Calculated properties

Task: estimate the DFT-r2SCAN result for Ti3SiGe4 [Amm2] (constrained to the Sn3SiGe4 lattice).
Answer: density of states within about 0.2 eV of the Fermi level 0.775 states/eV per atom

Q: What does DFT-r2SCAN give for BiCuO4 [Cmmm] (-0.5% (001) biaxial strain)?
A: The density of states within about 0.2 eV of the Fermi level is 0.380 states/eV per atom, the energy relative to the unstrained cell is 0.425 meV/atom and the mean in-plane stress, positive in tension is -1.235 GPa.